Rb2In4O7 (P-31m): calculated and measured properties

Density: calculated: DFT (r2SCAN) 6.05 g/cm³; r2SCAN+rVV10 6.13 g/cm³ | experiment: 6.04 g/cm³ (directly measured density)